Computed values

DFT-r2SCAN run on MgBeH₄ (Pnma) finished: shear modulus = 28 GPa, elastic modulus = 67 GPa
DFT-r2SCAN run on Fe₇CoN₂(110) (Fm3̄m) finished: specific surface energy = 2.06 J/m²
DFT-r2SCAN run on Ba₃Zr₂Se₂S₅ (P4₂/mnm) finished: enthalpy of formation = -2.17 eV per atom
DFT-r2SCAN run on Li₇Nb₉O₁₈ (Cm) finished: largest atomic magnetic moment = 0.28 μ_B, magnetic polarization J = 0.00 T, energy of the lowest non-ferromagnetic order relative to the ferromagnetic state = -9 meV per magnetic atom